First-principles data

Formula; Case; Theory; Remark; O 1s binding energy shift in the initial-state approximation, relative to the O mean in the pristine film [eV]; Defect-induced initial-state shift in the O 1s binding energy of the same atom [eV]
amorphous phase of InGaZnO4 (270 K/ps quench); "O atom (bonded to 2 In, 1 Ga and 1 Zn; 3.92 Å from the defect) at an O vacancy with one H 4.0 Å away (charge +1; as H on metal; the missing O was bonded to 1 In and 2 Zn; the metals nearest to the vacant site are Zn at 1.8 Å, In at 2.2 Å, Zn at 2.3 Å, In at 2.8 Å and Ga at 3.1 Å)"; DFT-r2SCAN; "not checked against measurements; a learned potential made the glass; includes a lasting rearrangement of the glass; without the cell's charged background, about 0.2 eV higher per unit of positive charge; with the core hole its sign may differ"; -0.01; -0.06
amorphous indium zinc oxide with an atomic In:Zn ratio of 1:2; "O atom (bonded to 2 In and 2 Zn; 3.68 Å from the defect) at interstitial H (charge +1; as a hydroxyl; nearest metals Zn at 2.5 Å, Zn at 2.5 Å, Zn at 2.7 Å, Zn at 2.7 Å and In at 2.8 Å)"; DFT-r2SCAN; "not checked against measurements; a learned potential made the glass; without the cell's charged background, about 0.2 eV higher per unit of positive charge; with the core hole its sign may differ"; -0.11; -0.26